LDA gives In4Pt3IrSr2 (P-4m2) (fixed Sr2IrPt3Al4 cell) (remark: doubtful) an electronic DOS in a window of about ±0.2 eV centered on the Fermi energy of 0.389 states/eV per atom.

HSE06 predicts that Bi2MgBa2 (Cmc21) has a computed band gap of 0.92 eV.